DFT results

r²SCAN run on CrMn2Cu (Fm-3m) (remark: doubtful: the cell is unstable against strain in DFT) finished: elastic constant C11 = -228.2 GPa, elastic constant C12 = -53.73 GPa, elastic constant C44 = 112.4 GPa
HSE06 run on HfGaIr2 (Fm-3m) (remark: doubtful: the cell is unstable against strain in DFT) finished: elastic constant C11 = -90.95 GPa, elastic constant C12 = 399.0 GPa, elastic constant C44 = 77.71 GPa